DFT results

Crystal & Space group & Theory & Remark & Result \\
\hline
Ag$_{2}$Gd$_{2}$Pb & P4/mbm & PBE+U & - & mean atomic volume 25.6 Å^3/atom \\
Se$_{10}$Sn$_{4}$Zr & P$\bar{3}$m1 & PBE+D3(BJ) & doubtful: the gap is so narrow that the bands may be inverted & m$_{e}$* 0.38 m0 \\
Ti6VC2N5 & R3m & PET-OMat-S (machine-learned potential) & without LO-TO splitting & highest optical phonon frequency at Γ 690 1/cm \\
Hf2TiVN4 & P2/m & MACE-MPA-0 (machine-learned potential) & - & bulk modulus B 233 GPa \\